Calculated properties

1. scheelite-type zirconium germanate: TASK theoretical smallest direct gap 5.487 eV
2. Mg6MnAs2 (P3): mBEEF density of states within about 0.4 eV of the Fermi level 0.458 states/eV per atom, spin polarisation near the Fermi level -22.56 %, largest spin moment on one atom 4.018 μB